DFT results

GFN1-xTB (tight binding) predicts that Si5Ge2CSn2 (Cm) has a shear modulus (Hill average) of 35.98 GPa, a Young's modulus (Hill average) of 95.02 GPa, a highest zone-centre vibration of the computed cell of 764.4 cm⁻¹, a Poisson's ratio (Hill average) of 0.321, a Vickers hardness (empirical estimate) of 5.432 GPa and a longitudinal speed of sound in a polycrystal of 5.703 km/s.
MACE-MPA-0 (machine-learned potential) gives the yttrium germanide Y5Ge4 (C2/m) a shear modulus (Hill average) of 48.47 GPa, a Young's modulus (Hill average) of 118.0 GPa, a highest zone-centre vibration of the computed cell of 186.7 cm⁻¹, a Poisson's ratio (Hill average) of 0.217, a longitudinal speed of sound in a polycrystal of 4.874 km/s and a transverse speed of sound in a polycrystal of 2.931 km/s.
DFT (PBEsol) predicts that ordered TaPtAl0.75In0.25 (P-43m) has a shear modulus (Hill average) of 81.35 GPa, a Young's modulus (Hill average) of 213.0 GPa, a highest zone-centre vibration of the computed cell of 315.6 cm⁻¹, an energy of mixing from TaPtAl and TaPtIn in the F-43m structure of 3.258 meV/atom, a Poisson's ratio (Hill average) of 0.309 and a longitudinal speed of sound in a polycrystal of 4.813 km/s.
SevenNet-0 (machine-learned potential) gives the strontium cobalt germanide SrCo4Ge6 (I-42m) a shear modulus (Hill average) of 29.46 GPa, a Young's modulus (Hill average) of 81.00 GPa, an elastic constant C11 of 154.8 GPa, an elastic constant C12 of 77.42 GPa, an elastic constant C13 of 84.02 GPa and an elastic constant C33 of 173.7 GPa.
DFT (PBEsol) gives Cs2PdTeO6 (P-3m1) a shear modulus (Hill average) of 13.44 GPa, a Young's modulus (Hill average) of 35.72 GPa, an elastic constant C11 of 40.54 GPa, an elastic constant C12 of 17.89 GPa and an elastic constant C13 of 7.51 GPa.
PET-MAD-S 1.6 (machine-learned potential) predicts that Sr4Ca3 (I4/mmm) (remark: doubtful: it relaxed to a cell whose proportions differ from the given one's by over 8%) has a shear modulus (Hill average) of 7.12 GPa, a Young's modulus (Hill average) of 18.19 GPa, an elastic constant C11 of 16.96 GPa, an elastic constant C12 of 10.17 GPa, an elastic constant C13 of 12.95 GPa and an elastic constant C33 of 17.17 GPa.
PET-OMat-S (machine-learned potential) gives the magnesium yttrium telluride MgY2Te4 (C2/m) a shear modulus (Hill average) of 16.78 GPa, a Young's modulus (Hill average) of 42.85 GPa, a Poisson's ratio (Hill average) of 0.277, a longitudinal speed of sound in a polycrystal of 3.248 km/s, a transverse speed of sound in a polycrystal of 1.804 km/s and an elastic Debye temperature of 186.9 K.
MACE-MPA-0 (machine-learned potential) gives RbTlI2 (R3m) a shear modulus (Hill average) of 5.24 GPa, a Young's modulus (Hill average) of 13.66 GPa, an elastic constant C11 of 16.96 GPa, an elastic constant C12 of 8.25 GPa, an elastic constant C13 of 8.46 GPa and an elastic constant C33 of 19.71 GPa.